We ran r2SCAN on a (110) slab of tetragonal V5Sb4 [I4/m] (6.9 Å film) and found that its work function is 4.46 eV.

When a (001) slab of tetragonal EuIn2Ir4Ge4 [I-42m] (8.7 Å film) is calculated with PBEsol, the ⟨dNN⟩ is 2.506 Å, the film thickness (nucleus to nucleus) is 7.929 Å and the separation of the closest pair of atoms is 2.356 Å.